DFT-r2SCAN run on low-density amorphous InGaZnO4 (5.53 g/cm³), O atom (bonded to 3 In; 2.90 Å from the defect) at an O vacancy (charge +2; the missing O was bonded to 3 In and 1 Ga; nearest metals Ga at 2.1 Å, In at 2.3 Å, In at 2.6 Å, In at 2.6 Å and Ga at 3.3 Å) (remark: such values missed their lab check; a learned potential made the glass; includes a lasting rearrangement of the glass) finished: ¹⁷O quadrupolar coupling constant C_Q = 3.96 MHz, quadrupolar asymmetry parameter ηQ = 0.59